{"formula": "B2O3", "sg": "R-3c", "xc": "r2SCAN+rVV10", "formation energy [eV atom⁻¹]": -2.53, "measured": "B2O3 (hexagonal, P3121): formation enthalpy -1273.5 kJ/mol (298 K)"}
{"formula": "CuAu-type BiLi", "case": "no spin", "xc": "r2SCAN meta-GGA", "formation energy [eV atom⁻¹]": -0.41}